Calculated properties

Ni6Zn2Ge [P-62m], neutral Ni vacancy (13-fold site), 27-atom cell by DFT (PBEsol) => DOS near EF (about ±0.4 eV) 0.884 states/eV per atom
MgY3Ir2RhZn2 [Amm2] by hybrid DFT (HSE06) => DOS near EF (about ±0.4 eV) 0.413 states/eV per atom
Sc₅As₄Se [Immm, No. 71], neutral Vac_Sc (site 2 of 3), 30-atom host supercell by r²SCAN+D3(BJ) => DOS near EF (about ±0.4 eV) 0.139 states/eV per atom
NbS [P3m1, No. 156], Ce_Nb, sublattice concentration 1/18 by optPBE-vdW => DOS near EF (about ±0.4 eV) 0.726 states/eV per atom